According to HSE06 at r2SCAN's lattice, the F_i–Au_Si complex in silicon (Cs configuration, almost trigonal C3v, q = +1) (remark: further local modes may be missing) has a d(F–Si) at the defect (64-atom host supercell, 1 k-point) of 1.617 Å.